Na5Ba2Te2 (P4/nmm, no. 129)
functional: r2SCAN
modulus of rigidity (G): 7 GPa
elastic modulus (E): 17 GPa

Ni5Ga2Te2 (P-3m1, no. 164)
functional: r2SCAN
modulus of rigidity (G): 28 GPa
elastic modulus (E): 73 GPa

Rb2Hg6S7 (P4_2nm, no. 102)
functional: r²SCAN+rVV10
modulus of rigidity (G): 13 GPa
elastic modulus (E): 34 GPa

BiInSe2 (P4/mmm)
functional: r²SCAN+rVV10
modulus of rigidity (G): 20 GPa
elastic modulus (E): 53 GPa

CaC2-type cerium dicarbide
functional: r2SCAN
modulus of rigidity (G): 41 GPa
elastic modulus (E): 105 GPa

LiCu2Mn6Te9 (Pmmn, no. 59)
functional: r2SCAN
modulus of rigidity (G): 8 GPa
elastic modulus (E): 21 GPa

CdIn5O8 (F-43m, no. 216)
functional: r²SCAN+rVV10
modulus of rigidity (G): 44 GPa
elastic modulus (E): 121 GPa

RbCu2NbTe4 (Ama2, no. 40)
functional: r²SCAN+rVV10
modulus of rigidity (G): 9.3 GPa
elastic modulus (E): 24.6 GPa

ScHf3C4 (R-3m)
functional: r2SCAN
modulus of rigidity (G): 156 GPa
elastic modulus (E): 378 GPa

AlN (aluminum nitride)
functional: r²SCAN+rVV10
modulus of rigidity (G): 132 GPa
elastic modulus (E): 328 GPa
experimental value: shear modulus = 127 GPa (ceramic, hot pressed, 1% porosity), Young's modulus = 345 GPa (hexagonal)

Pd7Zn3 (P4/mmm, no. 123)
functional: LDA
modulus of rigidity (G): 64 GPa
elastic modulus (E): 174 GPa

RhSbSe (Pbca)
functional: r2SCAN
modulus of rigidity (G): 69 GPa
elastic modulus (E): 175 GPa

PdS2 (palladium disulfide) (P2_1/c, no. 14)
functional: r²SCAN+rVV10
modulus of rigidity (G): 24 GPa
elastic modulus (E): 63 GPa

TlNbSe3 (Cmc2_1, no. 36)
functional: r²SCAN+rVV10
modulus of rigidity (G): 17 GPa
elastic modulus (E): 44 GPa

KInP (C2/m)
functional: r²SCAN+rVV10
modulus of rigidity (G): 11 GPa
elastic modulus (E): 29 GPa

ZnCoAlO4 (P4_122, no. 91)
functional: r²SCAN+U
modulus of rigidity (G): 103 GPa
elastic modulus (E): 267 GPa

MgPdSn (F-43m, no. 216)
functional: PBEsol
modulus of rigidity (G): 29 GPa
elastic modulus (E): 79 GPa

Al35Si2Sb35 (P31m)
functional: r²SCAN+rVV10
modulus of rigidity (G): 30 GPa
elastic modulus (E): 76 GPa

Rb9In4As7 (Cmce, no. 64)
functional: r²SCAN+rVV10
modulus of rigidity (G): 10 GPa
elastic modulus (E): 25 GPa

HgAl2Si3As4 (C2, no. 5)
functional: r²SCAN+rVV10
modulus of rigidity (G): 44 GPa
elastic modulus (E): 110 GPa

cubic iron(III) fluoride (Pm-3m, no. 221)
functional: r²SCAN+U
modulus of rigidity (G): 52 GPa
elastic modulus (E): 136 GPa

SmNiB4 (Cmmm)
functional: r2SCAN
modulus of rigidity (G): 144 GPa
elastic modulus (E): 347 GPa

Li2O (lithium oxide) (P4_2/mnm, no. 136)
functional: r2SCAN
modulus of rigidity (G): 31 GPa
elastic modulus (E): 80 GPa
experimental value: Li2O (Fm-3m): Young's modulus = 140 GPa (ceramic)

SrCa2PbSe3S (P4/mmm, no. 123)
functional: r2SCAN
modulus of rigidity (G): 32 GPa
elastic modulus (E): 79 GPa